HSE06 predicts that C13H17BrN2O (P21) has a calculated minimum direct energy gap of 4.79 eV and a calculated band gap including spin-orbit coupling of 4.74 eV.